According to r2SCAN, for the best-conducting or the mean polarisation, Er4UC4 (I4/m) (remark: above a zero of ε1 at 0.67 eV that is too damped to count) has an Epl of the lowest plasmon mode (best-conducting or average polarization) of 9.00 eV.
At the HSE06, on the structure from r2SCAN, of the electrons alone, at long wavelengths level, Sr9Cu2Zn4O14 (C2/m) shows a HSE06-calculated refractive-index anisotropy Δn of 0.040 and a n (HSE06) of 1.898.
According to HSE06, Ag2HgSiTe2Se2 (C2) has an E_f of -0.28 eV per atom.
According to r2SCAN, La2GdSi2 (P4/mbm) has a mean atomic volume of 27.2 Å³ per atom.
According to r2SCAN, rubidium bromate (RbBrO3) (R3m) has a mean atomic volume of 18.0 Å³ per atom.
According to r2SCAN, Ba2Cd6Sn3 (P-62m) has a room-temperature resistivity of 111.8 uOhm cm.
At the derived from AMSET without the carriers' screening of phonons (r2SCAN's bands fitted to HSE06's, with spin-orbit coupling), and from the phonons' Boltzmann equation (r2SCAN) level, MgGa2N2 (R-3m) shows a peak p-type ZT at 300 K with the calculated lattice thermal conductivity of 0.0218.
At the HSE06+D3 level, CuGeAsTe (R3m) shows a magnetization M of 0.00 μB per atom.